We ran HSE06 ΔSCF on r²SCAN geometries on P at the In position in bixbyite In₂O₃ in Ia3̄, No. 206 (charge +2, on the In site with 6 O at 2.13 to 2.23 Å, atom: O with 1 P at 1.56 Å, 1.6 Å from the defect) (remark: such values missed their lab check) and found that its core-level O 1s binding-energy shift (relative to the perfect crystal) is 1.86 eV. We ran HSE06 ΔSCF on an O atom (bonded to 4 Ga at 1.88 to 2.08 Å; 6.0 Å into the β-Ga2O3 from the interface) in a stack of amorphous Al₂O₃ layer on beta-Ga₂O₃(2̄01) (remark: atoms' shifts narrowly missed their lab check; one small model of the interface; the glass has partly ordered) and found that its core-level O 1s binding-energy shift (relative to the mean line inside the β-Ga2O3) is 0.25 eV. When an O atom (bonded to 3 Hf at 2.03 to 2.24 Å; 1.8 Å from the defect's centre; 2.5 Å into the amorphous HfO2 from the interface) at an O vacancy (charge +1; spin moment 1 μB; 4.1 Å into the amorphous HfO2 from the interface) in a stack of all-amorphous HfO₂-on-Al₂O₃ stack is calculated with PBEsol ΔSCF on HSE06 geometries (remark: atoms' shifts narrowly missed their lab check; one small model of the interface; the mean of any spin-split line; includes a wider rearrangement of the stack), the core-level O 1s binding-energy shift (relative to the mean line inside the amorphous HfO2 without the defect) is 0.61 eV. We ran r²SCAN ΔSCF on an O atom (neighbours Zn at 1.98 Å (which has 4 O), In at 2.14 Å (5 O), In at 2.15 Å (5 O), In at 2.22 Å (5 O); 2.43 Å from the defect) at an O vacancy holding one H (charge +1; as H on metal; the missing O was bonded to 4 In; nearest metals In at 2.1 Å, In at 2.1 Å, In at 2.4 Å, In at 2.5 Å and In at 3.6 Å) in amorphous In-Zn oxide (In:Zn = 1:1) (remark: not checked against measurements; a learned potential made the glass; without the cell's charged background, about 0.2 eV higher per unit of positive charge) and found that its core-level O 1s binding-energy shift (relative to its element's mean in the defect-free film) is 0.08 eV. When a C–As defect pair (C(Si)–As(Si)) in alpha-quartz SiO₂ (charge +1, atom: O with 1 As at 1.62 Å, 1.6 Å from the defect) is calculated with r²SCAN ΔSCF (remark: such values missed their lab check), the core-level O 1s binding-energy shift (relative to the perfect crystal) is -0.64 eV, the initial-state part of the O 1s shift (relative to the perfect crystal) is 0.24 eV and the final-state (screening) part of the O 1s shift (relative to the perfect crystal) is -0.88 eV. We ran LAK ΔSCF on r²SCAN geometries on an O atom (neighbours In at 2.09 Å (which has 4 O), In at 2.10 Å (5 O), In at 2.14 Å (5 O); 2.46 Å from the defect) at an O vacancy holding one H (charge +1; as H on metal; the missing O was bonded to 3 In; nearest metals In at 1.9 Å, In at 2.1 Å, In at 2.1 Å, Zn at 3.2 Å and Zn at 3.4 Å) in low-density non-crystalline InGaZnO₄ (mass density 4.75 g/cm³) (remark: not checked against measurements; a learned potential made the glass; without the cell's charged background, about 0.2 eV higher per unit of positive charge) and found that its core-level O 1s binding-energy shift (relative to its element's mean in the defect-free film) is -0.32 eV. When a surface O atom (bonded to 6 La; 2.0 Å below the adsorbate-free surface's top heavy atom) beside the adsorbed product of the step MoO2Cl2 → MoO2Cl* + Cl* on pristine hexagonal La₂O₃(0001) (coverage 0.83 per nm²) is calculated with HSE06 ΔSCF on r²SCAN+rVV10 geometries (remark: its lab check passed, but had no case like this; the substrate's O line converged slowly; the product may have lower forms; a little less sure, as it converged slowly), the core-level O 1s binding-energy shift (relative to the substrate's own line) is -0.36 eV. We ran r²SCAN ΔSCF on r²SCAN+rVV10 geometries on an O atom (bonded to C; one of 2 alike) of intact adsorbed CoCp(CO)2 on clean Cu(111) (coverage 1.14 per nm²) (remark: not checked against measurements) and found that its core-level O 1s binding-energy shift (relative to O bonded to C in gaseous CoCp(CO)2, after adding the adsorbate-free surface's work function) is -2.48 eV, its initial-state part of the O 1s shift (relative to O bonded to C in gaseous CoCp(CO)2, after adding the adsorbate-free surface's work function) is 0.52 eV and its final-state (screening) part of the O 1s shift (relative to O bonded to C in gaseous CoCp(CO)2, after adding the adsorbate-free surface's work function) is -3.00 eV.